r2SCAN+rVV10 gives rhombohedral Ag3Rb3Sb2 (#166) an elastic shear modulus of 10 GPa and a Young's modulus of 26 GPa.

PBEsol gives PrCo2In (Pmma) an elastic shear modulus of 34 GPa and a Young's modulus of 90 GPa.

r2SCAN predicts that tetragonal Nb2AgLaO7 (#119) has an elastic shear modulus of 30 GPa and a Young's modulus of 83 GPa.

r2SCAN+rVV10 predicts that orthorhombic BiSeI (bismuth selenoiodide) (#62) has an elastic shear modulus of 10 GPa and a Young's modulus of 25 GPa.

r2SCAN+U predicts that Na4Ni5O10 (P-1) has an elastic shear modulus of 70 GPa and a Young's modulus of 175 GPa.

r2SCAN+U gives tetragonal MnBa2O4 (#139) an elastic shear modulus of 57 GPa and a Young's modulus of 145 GPa.

r2SCAN+U predicts that Cu2O3 (R-3c) has an elastic shear modulus of 97 GPa and a Young's modulus of 251 GPa.

r2SCAN+U predicts that triclinic Er2ZnSe2O14Te2 (#2) has an elastic shear modulus of 30 GPa and a Young's modulus of 73 GPa.

r2SCAN predicts that marcasite-type nickel diantimonide has an elastic shear modulus of 49 GPa and a Young's modulus of 126 GPa.

r2SCAN+rVV10 predicts that orthorhombic ZrBaTe3 (#62) has an elastic shear modulus of 21 GPa and a Young's modulus of 54 GPa.

r2SCAN+rVV10 gives rhombohedral Sn4CaTe5 (#166) an elastic shear modulus of 29 GPa and a Young's modulus of 72 GPa.

r2SCAN predicts that tetragonal InMg2AgTe4 (#121) has an elastic shear modulus of 14 GPa and a Young's modulus of 36 GPa.

r2SCAN gives Ga4SbAs3 (P-43m) an elastic shear modulus of 43.4 GPa and a Young's modulus of 107 GPa.

r2SCAN gives hexagonal GaCoZr (#189) an elastic shear modulus of 73 GPa and a Young's modulus of 187 GPa.

r2SCAN predicts that tetragonal RhFeZr4 (#97) has an elastic shear modulus of 15 GPa and a Young's modulus of 42 GPa.

r2SCAN predicts that Hf4IrAg (P4/mmm) has an elastic shear modulus of 61 GPa and a Young's modulus of 160 GPa.